* additional Y atom dissolved in a-SiC:H (42% H), charge 0, mean over cells' lowest sites: PBEsol on r²SCAN geometries (remark: not checked against measurements; the glass is a bond-switching model; charge or spin leaves the guest in some cells) solution energy referenced to bulk Y 0.70 eV, solution energy referenced to the isolated Y atom -3.91 eV
* an extra W atom in hydrogenated amorphous carbon (a-C:H) with 36% H, charge 0, mean over cells' lowest sites: HSE06 on r²SCAN geometries (remark: not checked against measurements; the glass is a bond-switching model; the glass settled further in some cells; an electronic state is unsure) solution energy referenced to the isolated W atom -4.45 eV